First-principles data

[detailed balance with unit sticking on r2SCAN+rVV10//rev-vdW-DF2] AlHBr2 on the Al/Sc-terminated (111) surface of Al3Sc (remark: the same calculation in rev-vdW-DF2 missed its lab check on binding energies; some starts fell apart, so it may be short-lived): log10 of the desorption rate constant in s⁻¹ (200 °C) = -4.0, log10 of the desorption rate constant in s⁻¹ (300 °C) = -0.5, log10 of the desorption rate constant in s⁻¹ (400 °C) = 1.9